Simulation summary

dissociation of [Fe(C2O4)(H2O)4]⁺ into [Fe(C2O4)(OH)(H2O)3] and H⁺ in aqueous solution, ligand, in any protonation state: oxalate by r²SCAN-D4/SMD//B3LYP-D4 with 12 explicit outer waters (remark: the same calculation in ωB97M-V/SMD missed its lab check; the method's mean absolute error on like measurements is 2.6 log units) -> −log₁₀ K_a (T = 25 °C) -0.8